First-principles data

Ca2H2BrI [P4mm], in the unit cell of Sr2H2BrI by DFT-PBEsol => low-frequency dielectric constant 15.1
OsCs2O2F4 [C2/m] by r²SCAN+D3(BJ)-ATM => low-frequency dielectric constant 7.1
Zn2SnTl2Te4 [C2/m] by DFT-PBEsol (remark: doubtful) => low-frequency dielectric constant 39.7
CuPS3 [P42/mnm], uniaxially strained by +3.6% along [001], zero transverse strain by DFT-PBEsol (remark: doubtful) => low-frequency dielectric constant 9.8
LaBN2 [R-3m] by DFT-PBEsol => low-frequency dielectric constant 14.9
VRbCl6 [F-43m] by DFT-PBEsol (remark: doubtful) => low-frequency dielectric constant 8.0
Fr2Se3 [Cmc21] by DFT-PBEsol (remark: doubtful) => low-frequency dielectric constant 9.6
scheelite-type scandium vanadate [I41/a] by r²SCAN+D3(BJ) => low-frequency dielectric constant 21.2
27R-silicon carbide [R3m], under uniaxial strain of +2% in the [0001] direction by DFT (r2SCAN) => low-frequency dielectric constant 10.0 [measured: unstrained SiC (6H, P63mc): static permittivity 9.66]
ordered Al2CS0.5Se0.5 [I-4], shear strain of +5.4% between the [100] and [001] directions by DFT-PBEsol (remark: doubtful) => low-frequency dielectric constant 11.4
Al2GaSc3N6 [P3m1] by DFT-PBEsol => low-frequency dielectric constant 11.8
TlY2CsSe4 [P-6m2] by DFT-PBEsol => low-frequency dielectric constant 15.6